With r2SCAN on HSE06 geometries, we obtain for Si replacing Zr adjacent to La replacing Zr in monoclinic zirconia (charge 0, spin 1/2, about C1 symmetry, nucleus: Si with 4 O at 1.63 to 1.69 Å, part of the defect, 3.07 Å from the atom with the most spin) (remark: a lower, rearranged state exists; the isotropic part lacks core polarization) a ²⁹Si isotropic hyperfine coupling constant of 10.7 MHz and an A_dip(²⁹Si) (A∥ = A_iso + 2A_dip) of -0.37 MHz. Calculations on a free-standing 1.06 nm thick (01-12) film of Pt2Al3 (P-3m1) (15 atomic layers, 300 K, current along [2-1-10]) with PBEsol on rescaled r2SCAN geometries (remark: not checked against measurements) yield a ballistic conductance per unit width for a Fermi level shift of -0.2 eV of 7.68 G₀/nm, a ballistic conductance per unit width for a Fermi level shift of -0.1 eV of 7.20 G₀/nm, a ballistic conductance per unit width for a Fermi level shift of +0.1 eV of 6.34 G₀/nm and a ballistic conductance per unit width for a Fermi level shift of +0.2 eV of 5.41 G₀/nm.